First-principles data

According to ωB97M-V//r²SCAN+rVV10, the reaction OH* + OctPO3H2 → C8H18O3P* + H2O (with further changes of bonds; OctPO3H2 = octylphosphonic acid) on amorphous HfO2 surface bearing 6.7 OH groups per nm² (2.39 nm² of surface per supercell) (remark: not checked against measurements; one patch of a glass that a learned potential made; other bonds change too) has a ΔEr for non-interacting reactants going to non-interacting products of -2.67 eV.
At the r²SCAN+rVV10 level, the reaction Mo(MeCp)(CO)2(NO) → O* + C8H7MoNO2* (Mo(MeCp)(CO)2(NO) = dicarbonyl(methylcyclopentadienyl)(nitrosyl)molybdenum) at a full inhibitor layer of aniline (bound by aniline → C6H6N* + ½ H2; 4.5 per nm²), less one molecule per cell, on pristine TiN(100) (1.78 nm² of surface per supercell) shows a transition-state N–O distance (reacting atoms) of 1.80 angstrom, a transition-state N–Ti distance (reacting atoms) of 1.91 angstrom and a transition-state O–Ti distance (reacting atoms) of 1.93 angstrom.
According to r²SCAN+rVV10, hydridodimethylaluminium adsorbed on a full inhibitor layer of (dimethylamino)trimethylsilane (bound by SiMe3(NMe2) + H* → SiC3H9* + C2H7N; 2.8 per nm²), less one molecule per cell, on amorphous SiO2 with 4.1 OH per nm² (1.45 nm² cell) (remark: not checked against measurements; one patch of a glass that a learned potential made; the slab has a lower form) has an adsorption energy of the intact molecule, negative when bound of -0.99 eV.
At the optB88-vdW//r²SCAN+rVV10 level, the reaction C4H11O3Si* + H2O → Si(nBu)(OH)3 + OH* at a full inhibitor layer of butyltrihydroxysilane (bound by Si(nBu)(OH)3 → SiC4H11O3* + ½ H2; 5.1 per nm²) on clean Ru(0001) (1.57 nm² of surface per supercell) (remark: r2SCAN+rVV10 missed its lab check on layers' densities and losses; a lower path may exist) shows a transition-state energy relative to the separated reactants of 0.64 eV.